Calculations on the (100) surface of BaHAt [P4/nmm] (11.8 Å film) with HSE06 hybrid DFT yield an electron affinity of 1.46 eV.
Calculations on the point defect Ru_Fe (next to 6 Fe, 5 Mn and 3 Ni) in Mn-Fe-Ni compound Mn3Fe3Ni [R3m] (sublattice concentration 1/12) with DFT (PBEsol) (remark: doubtful) yield an energy of substitution of 0.18 eV.
Calculations on a (001)-oriented surface of Au-Sn compound AuSn2 [C2/c] (10.7 Å thick film) with HSE06 hybrid DFT yield a calculated energy band gap of 0.00 eV. When bulk AuSn2 (Pbca) is measured, the band gap is 0 eV (a metal, no gap).
With r2SCAN+D3(BJ), we obtain for the point defect Sb_Se (site 2 of 2) in S1 Se2 [P21] (sublattice concentration 1/24) a M_tot per cell of 1 Bohr magnetons and a maximum atom-resolved spin moment of 0.290 Bohr magnetons.